Simulation summary

formula & space group & system & theory & remark & result \\
\hline
densified a-SiO2 & - & reaction Si-O + HF → Si-F + H-O of one molecule with one Si-O bond, a single typical 1.63 Å bond between the attacked Si (bound to 4 O) and the leaving O (bound to 2 Si, bond angle 148°) & transition-state theory on r2SCAN+rVV10 & not checked against measurements; the glass is a bond-switching model; may be several orders of magnitude too high; no tunnelling or back reaction & log10 of the rate constant in s⁻¹ from the pre-reaction complex at 25 °C 7.4; log₁₀ k_eff (effective rate per bond in s⁻¹, equilibrium with 1 bar gas, 25 °C) -11.8 \\
alpha-aluminum oxide & R-3c & Ru substituting for Al, spin magnetic moments of 2 and 1 μB in charge states -3 and -4, respectively, metastable in charge state -3 & DD-r2SCAN & one charge is never the lowest (negative U); an unsure charge correction; one vibration describes it poorly; from an extrapolated curve; such barriers missed their lab check, and real ones can be far lower & activation barrier for capture of an electron at charge -3, Marcus model 0.36 eV \\
the gas-phase dissociative ionization e⁻ + PdS → Pd⁺ + S + 2 e⁻ & - & - & r2SCAN-D4//ωB97X-D3(BJ) & not checked against measurements; includes a large, rough spin-orbit shift & 0 K thermochemical limit for the reaction 11.65 eV \\
AlN(0001), with three F for every four top Al atoms & - & etch step *AlF + *N + HF(g) + H2O(g) → *AlF-F + *N-H + H2O(g) (HF splitting its H-F bond over AlF and N, with H2O as the proton's relay), site with four N–Al bonds (1.91, 1.93, 1.94, 1.95 Å) on one N in the starting structure, 1.00 nm² per cell & RPBE//r2SCAN+rVV10 & not checked against measurements; other bonds change too; the polar slab has an unscreened field & E(separated products) − E(separated reactants) at the best site found -0.23 eV \\
amorphous SiO2 layer between (001)-oriented TaN electrodes with an additional 4.0 oxygen atoms per square nanometre & - & Si atom (bonded to 4 O at 1.59 to 1.67 Å; 5.4 Å into the amorphous SiO2 from the electrode's outer plane) in a stack & PBEsol ΔSCF on r2SCAN geometries & atoms' shifts narrowly missed their lab check; one small model of the interface; the oxide's binding energies are probably too high & Si 2p core-electron binding energy (CEBE) from the Fermi level, with one-line calibration to experiment 103.09 eV \\
a-HfO2 with a surface OH coverage of 6.7 per nm² & - & reaction O-[C5H13O2Si]* + Hf(MeCp)2Me(OMe) → O-Hf(MeCp)2(OMe)* + [C5H13O2Si]Me* (Hf(MeCp)2Me(OMe) = methoxo(methyl)bis(methylcyclopentadienyl)hafnium) at a full inhibitor layer of trimethoxy(propyl)silane (bound by Si(nPr)(OMe)3 + H* → SiC5H13O2* + CH4O; 2.5 per nm²), less one molecule per cell,, 1.19 nm² of surface per supercell & rev-vdW-DF2//r2SCAN+rVV10 & not checked against measurements; a spectator ligand has slipped on or left its metal; an unconfirmed saddle; one patch of a glass that a learned potential made & ΔE_TS (vs. separated reactants) 1.25 eV; energy barrier with respect to the adsorbed state 2.22 eV \\
gaseous Ni(N(CH3)2)Cp & - & - & ωB97M-V//ωB97X-D3(BJ) & - & 2S + 1 of the lowest-energy spin state 3 \\
N-substituted 2H-WSe2 (P63/mmc, 1.56% of Se replaced, N_N = 5.0×10²⁰ cm⁻³) & - & non-SOC calculation, bulk layered phase, ordered array of charge-neutral dopants, undoped lattice constants from r2SCAN+rVV10 & LAK on r2SCAN+rVV10 geometries & not checked against measurements; its carriers are neither clearly free nor bound; the valence band edge is ill-defined & calculated average minority-spin in-gap impurity band energy relative to the VBM 0.15 eV; calculated low-energy edge of the spin-minority impurity band (IB) in the forbidden gap, measured from the VB top 0.09 eV; calculated upper edge of the minority-spin impurity band in the gap, measured from the valence band maximum 0.25 eV; filling fraction of the minority-spin dopant-induced band in the bandgap 6 %; in-gap IB weight on N (minority spin, ↓) 12 %; weight of the minority-spin in-gap impurity band on the neighbors of N 14 % \\
gallium nitride (GaN) & P63mc & ordered alloy formed by replacing 1 out of every 2 Ga atoms with Al, WZ, GaAlN2 cell, P3m1, net charge 0, full Al (0001) planes, pure shear on the (10-10)[-12-10] slip system, other σ_ij relaxed & DFT (r2SCAN) & - & τ_true(γ = 1.4%) 1.74 GPa; τ_true(γ = 3.5%) 4.32 GPa; τ_true(γ = 7%) 8.45 GPa; τ_true(γ = 10.5%) 12.2 GPa; τ_true(γ = 14%) 15.4 GPa; τ_true(γ = 17.5%) 17.9 GPa \\
gaseous PtO(OH) & - & name: hydroxooxoplatinum & r2SCAN-D4//ωB97X-D3(BJ) & not checked against measurements & vertical IP 10.32 eV; vertical electron affinity 2.19 eV; adiabatic EA 2.68 eV; anion vertical detachment energy 2.83 eV \\
iridium adatom on copper (110) & - & - & transition-state theory on RPBE with r2SCAN+rVV10's prefactor & the same calculation in r2SCAN+rVV10 missed its lab check on barriers; the adatom is metastable, as it's lower once it enters or rearranges the surface & Γ_hop per path in the second easiest direction at 25 °C 2.2e-25 s⁻¹; Γ_hop per path in the second easiest direction at 100 °C 6.7e-18 s⁻¹; Γ_hop per path in the second easiest direction at 250 °C 2.3e-09 s⁻¹; Γ_hop per path in the second easiest direction at 400 °C 0.00012 s⁻¹ \\
hydroxylated monoclinic ZrO2 (-111) surface with a bridging OH density of 4.5 nm⁻² & - & reaction O-H* + Ru(tmm)(CO)3 → O-Ru(CO)3(tmm·H)* (Ru(tmm)(CO)3 = tricarbonyl(trimethylenemethane)ruthenium) at a full inhibitor layer of butylphosphonic acid (bound by BuPO3H2 + OH* → PC4H10O3* + H2O; 4.5 per nm²), surface cell area 1.33 nm², p = 10 Pa & transition-state theory on HSE06-D3(BJ)//r2SCAN+rVV10 & not checked against measurements; a structure isn't fully relaxed; from a constrained structure, not a true saddle; other bonds change too; the reference layer relaxed to a lower form; with estimated vibrations & log k (base 10, k in s⁻¹) for the surface reaction from the adsorbed state at 250 °C -56.6 \\
Ge (Fd-3m) with Ga on 1.56% of the Ge sites (6.8×10²⁰ cm⁻³) & - & periodic array of neutral dopants, at the undoped r2SCAN lattice, no spin-orbit coupling, conduction band edge taken at L & DFT (r2SCAN) & not checked against measurements & height of the valence-band maximum (VBM) above the Fermi energy 0.323 eV; height of the conduction-band minimum (CBM) above the Fermi energy 0.746 eV \\
gaseous CF3Br & - & name: bromotrifluoromethane & ωB97M-V//ωB97X-D3(BJ) & not checked against measurements & adiabatic EA 0.79 eV \\
the gas-phase ion-pair formation e⁻ + GeMe3(NMe2) → GeMe2(NMe2)⁺ + CH3⁻ + e⁻ & - & - & B2GP-PLYP-D3(BJ)//ωB97X-D3(BJ) & not checked against measurements & 0 K thermochemical limit for the reaction 8.92 eV \\
NiSi & Pnma & dissolved Mg, rich limits set by the pure elements or spontaneous vacancies, ignoring other compounds & DFT (r2SCAN) & not checked against measurements & activation energy for interstitial diffusion at equilibrium under Ni-rich conditions, referenced to the most stable site 5.11 eV; activation energy for interstitial diffusion at equilibrium under Si-rich conditions, referenced to the most stable site 4.16 eV \\